DFT results

- Pb3S2Se [No. 139], under 4 GPa pressure: DFT-HSE06 cell length a 4.181 angstrom, lattice constant c 17.72 angstrom, density ρ 8.196 g/cm3, nearest-neighbor distance averaged over all atoms 2.920 angstrom, shortest Se–neighbor distance in the first coordination shell 2.957 angstrom, longest Se–neighbour distance in the first coordination sphere 3.007 angstrom
- GeSiO4 [Cmmm]: DFT-r2SCAN cell length a 6.045 angstrom, cell parameter along the b axis 6.111 angstrom, lattice constant c 2.770 angstrom, density ρ 5.345 g/cm3, nearest-neighbor distance averaged over all atoms 1.803 angstrom
- C2INO [P-1], at 4 GPa: HSE06+D3 cell length a 3.811 angstrom, cell parameter along the b axis 6.839 angstrom, lattice constant c 7.217 angstrom, density ρ 3.560 g/cm3, nearest-neighbor distance averaged over all atoms 1.356 angstrom, shortest C–neighbor distance in the first coordination shell 1.153 angstrom
- PbTa2O6 [P4/mmm]: DFT-r2SCAN cell length a 3.945 angstrom, lattice constant c 8.009 angstrom, density ρ 8.859 g/cm3, nearest-neighbor distance averaged over all atoms 2.054 angstrom, shortest Pb–neighbor distance in the first coordination shell 2.748 angstrom, longest Pb–neighbour distance in the first coordination sphere 2.790 angstrom
- MoWTa2 [No. 99]: DFT-r2SCAN cell length a 3.202 angstrom, lattice constant c 6.541 angstrom, density ρ 15.88 g/cm3, nearest-neighbor distance averaged over all atoms 2.765 angstrom
- BiGaO3 [Cm], -1% biaxial strain in the (001) plane: DFT-HSE06 cell length a 5.211 angstrom, cell parameter along the b axis 5.179 angstrom, lattice constant c 4.825 angstrom, density ρ 8.344 g/cm3, nearest-neighbor distance averaged over all atoms 1.948 angstrom, shortest Ga–neighbor distance in the first coordination shell 1.821 angstrom
- orthorhombic cesium lead bromide [No. 62], under uniaxial strain of -0.8% in the [001] direction: DFT-r2SCAN cell length a 9.886 angstrom, cell parameter along the b axis 4.618 angstrom, lattice constant c 16.81 angstrom, density ρ 5.020 g/cm3, nearest-neighbor distance averaged over all atoms 3.115 angstrom, shortest Br–neighbor distance in the first coordination shell 2.862 angstrom; vs measured: CsPbBr3 (perovskite, Pnma): a = 5.874 Å (on the paper's own axes); unstrained CsPbBr3 (orthorhombic, Pnma): density 4.87 g/cm³ (300 K)
- Al3NiPtCo [No. 99]: DFT-r2SCAN cell length a 2.842 angstrom, lattice constant c 9.253 angstrom, density ρ 8.749 g/cm3, nearest-neighbor distance averaged over all atoms 2.497 angstrom